First-principles data

Q: What does HSE06 give for the (001) surface of BaIn4Ge2 [P42/mnm] (11.2 Å film) (remark: doubtful: it includes the strain energy of another functional's geometry)?
A: The surface energy is 0.4 J/m^2.

Task: estimate the LDA result for the (001) surface of Na4SnSe4 [No. 114] (10.9 Å thick layer).
Answer: surface energy 0.4 J/m^2

Q: What does r2SCAN+SOC give for the (110) surface of TaMo8 [No. 139] (20.0 Å thick layer) (remark: doubtful: it includes the strain energy of another functional's geometry)?
A: The surface energy is 3.1 J/m^2.

Measurements on SiO2 (amorphous) find a mean surface energy of 0.27 J/m² (surface enthalpy).
Task: estimate the optB86b-vdW result for the (001) surface of SiO2 [No. 14] (12.3 Å thick layer) (remark: doubtful: it includes the strain energy of another functional's geometry).
Answer: surface energy 0.7 J/m^2

Task: estimate the r2SCAN+D3(BJ)-ATM result for the (10-10) surface of ordered Sc2AgIn0.5Al0.5 [No. 166] (4.2 Å thick layer) (remark: doubtful: it includes the strain energy of another functional's geometry).
Answer: surface energy 1.5 J/m^2

Q: What does LDA give for the (110) surface of Ag2HgGeS2Te2 [No. 42] (6.0 Å thick layer) (remark: doubtful: it includes the strain energy of another functional's geometry)?
A: The surface energy is 0.4 J/m^2.

Task: estimate the optB88-vdW result for the (010) surface of TiHf2NbO8 [No. 65] (10.2 Å thick layer) (remark: doubtful: it includes the strain energy of another functional's geometry).
Answer: surface energy 1.1 J/m^2

Q: What does PBEsol give for the (110) surface of ScZrP2 [P4/mmm] (10.5 Å film)?
A: The surface energy is 0.9 J/m^2.

Task: estimate the HSE06 result for the (11-20) surface of Mg4Pt2GaGe [P-6m2] (10.9 Å film) (remark: doubtful: it includes the strain energy of another functional's geometry).
Answer: surface energy 1.2 J/m^2

Task: estimate the r2SCAN result for the (101) surface of LaCoSb2 [No. 129] (8.0 Å thick layer).
Answer: surface energy 0.8 J/m^2

Task: estimate the MACE-MPA-0 (machine-learned potential) result for the (10-11) surface of FeNi6 [No. 148] (4.1 Å thick layer).
Answer: surface energy 2.4 J/m^2

Task: estimate the PBEsol result for the (010) surface of ScPd6Ga2 [No. 12] (6.7 Å thick layer) (remark: doubtful: the cells may differ in a second way, such as a distortion that only some of them made, so their differences needn't come from the stated change).
Answer: surface energy 1.4 J/m^2

Q: What does SevenNet-l3i5 (machine-learned potential) give for the (010) surface of FeAsTe [No. 14] (9.1 Å thick layer)?
A: The surface energy is 0.8 J/m^2.

Q: What does r2SCAN give for the (001) surface of YPo [No. 225] (12.5 Å thick layer)?
A: The surface energy is 0.1 J/m^2.

Task: estimate the PBEsol result for the (001) surface of MgYRh [No. 62] (12.7 Å thick layer).
Answer: surface energy 1.3 J/m^2

Q: What does r2SCAN give for the (010) surface of ordered Mg0.5Cd0.5S [No. 59] (15.9 Å thick layer)?
A: The surface energy is 0.4 J/m^2.